Simulation summary

La$_{2}$MnSiN$_{4}$ in I$\bar{4}$ by DFT (r2SCAN) => ΔE$_{f}$ -1.2 eV/atom
NaPt$_{3}$B in P6/mmm by DFT (r2SCAN) => ΔE$_{f}$ -0.5 eV/atom
CoPO4 in Cc by r2SCAN+U => ΔE$_{f}$ -1.9 eV/atom
EuAu$_{2}$In in Cmcm by DFT-PBE => maximum local magnetic moment 6.73 Bohr magnetons, magnetisation μ$_{0M}$ 0.00 T, abs((N_↑ − N_↓)/(N_↑ + N_↓)) at E$_{F}$ 0.0 %, energy of the lowest non-ferromagnetic order relative to the ferromagnetic state -7 meV per magnetic atom
Fe2TiSi in P4/mmm by DFT (r2SCAN) => magnetic moment 0.0 Bohr magnetons per atom
Cr$_{3}$ZnC in R$\bar{3}$m by DFT (r2SCAN) => maximum local magnetic moment 2.23 Bohr magnetons, magnetisation μ$_{0M}$ 0.00 T, abs((N_↑ − N_↓)/(N_↑ + N_↓)) at E$_{F}$ 0.0 %, energy of the lowest non-ferromagnetic order relative to the ferromagnetic state -118.1 meV per magnetic atom
TaWC$_{2}$ in P6$_{3}$/mmc by DFT (r2SCAN) => ΔE$_{f}$ -0.3 eV/atom
K2PtSb2 in Cmcm by DFT (r2SCAN) => magnetic moment 0.0 Bohr magnetons per atom
Os$_{2}$Al in I4/mmm by DFT (r2SCAN) => volume per atom 14 Å³ per atom
Ba$_{2}$CoSbO$_{6}$ in C2/m by r2SCAN+U => calculated density 6.62 g/cm^3, formation energy ΔE$_{cp}$ relative to the most competing phases -9 meV/atom
Li$_{6}$Co$_{3}$I$_{14}$ in P$\bar{1}$ by r2SCAN+rVV10 => volume per atom 29 Å³ per atom
RbMgAs in P4/nmm by r2SCAN+rVV10 => calculated density 3.63 g/cm^3, formation energy ΔE$_{cp}$ relative to the most competing phases -118 meV/atom, cohesive energy per atom 2.74 eV/atom
Mn$_{3}$GaB in Pm$\bar{3}$m, double counting: fixed, kelvin: 600 by PBEsol+DMFT at 600 K with a fixed double counting, paramagnetic => band gap of the paramagnetic state from DMFT 0.0 eV, largest screened local moment along one axis from paramagnetic DMFT 2.7 Bohr magnetons, maximum instantaneous local moment along a single axis (DMFT) 3.09 Bohr magnetons
hibonite (calcium hexaaluminate) by hybrid DFT (HSE06) => magnetic moment 0.0 Bohr magnetons per atom
CaLaMn$_{2}$Si$_{2}$ in P4mm by DFT (r2SCAN) => maximum local magnetic moment 3.67 Bohr magnetons, magnetisation μ$_{0M}$ 0.00 T, abs((N_↑ − N_↓)/(N_↑ + N_↓)) at E$_{F}$ 0.0 %, energy of the lowest non-ferromagnetic order relative to the ferromagnetic state -188 meV per magnetic atom
K2LiNiH6 in Fm-3m by DFT-PBE => calculated density 2.12 g/cm^3, formation energy ΔE$_{cp}$ relative to the most competing phases 76 meV/atom, cohesive energy per atom 2.34 eV/atom, DOS at the Fermi level 0.21 per eV per atom